First-principles data

Calculations on hexagonal scandium carbodiimide (P63/mcm) with DFT-r2SCAN yield a high-frequency relative permittivity of 4.19, a frequency of the softest optical mode at the Brillouin-zone center of 35 1/cm and a highest Γ-point phonon frequency including LO–TO splitting of 2274 1/cm.
Calculations on cubic LaLuZn2 (Fm-3m) with linear response in PBEsol yield an electron-phonon coupling strength of 1.01.
Calculations on Hf2ClF7 (Pm) with rev-vdW-DF2 yield a density ρ of 5.39 g cm⁻³ and an energy relative to competing phases of 84 meV/atom.
Calculations on LuAsSe (P4/nmm) with rev-vdW-DF2 yield an atomic volume of 21.0 Å3/atom.